Calculated properties

cubic ordered Mg0.125Zn0.875Se (F-43m, no. 216), Zr_Mg; r2SCAN with HSE06 band edges (remark: further charges may be stable); zero-phonon line for hole capture in charge state +1: 1.49 eV; reorganisation energy λ for hole capture by a centre of charge +1: 0.27 eV; average phonon energy for hole capture in charge state +1: 25 meV; lower limit of the Huang-Rhys parameter for hole capture at q = +1: 10.6; classical nonradiative hole-trapping barrier (defect charge +1 before capture): 1.40 eV; vertical emission energy for radiative hole capture by the +1 state: 1.22 eV
ferroelectric orthorhombic HfO2, W_Hf; DD-RSH-CAM (remark: further charges may be stable); ε(-4/-1) − Ev: 6.01 eV; Ec − ε(-4/-1): 1.18 eV
MnP4 (Cc), Mn and P on each other's sites, charge: 0; DFT (r2SCAN); formation energy of a close antisite pair: 3.75 eV
MgO (Fm-3m), Pd migration by the interstitial mechanism, rock-salt, charge +2; hybrid DFT (HSE06); migration barrier for 3D percolation: 1.24 eV
elpasolite Cs2NaYCl6, (111) slab, top layer a half layer of Na, then CsCl3; r2SCAN+rVV10; surface relaxation Δz of the outer Na atoms (relative to the slab center, outward positive): -0.22 Å
orthorhombic RbLaF4 (Pnma, no. 62), (001) slab, top layer Rb, then F, from the bulk band edges; hybrid DFT (HSE06); electron affinity: -1.25 eV
monoclinic TlSbP2S6 (P21, no. 4), V_S, at (0.09, 0.7, 0.23), Wyckoff 2a; r2SCAN+rVV10 with HSE06 band edges; PL band width W(300 K) for electron capture by the +1 state: 0.51 eV
orthorhombic La3SnN2 (Pmmn, no. 59), (001) slab, top layer Sn, then 2 La; r2SCAN+rVV10; scalar surface stress ½ Tr f (positive if tensile): 0.1 N/m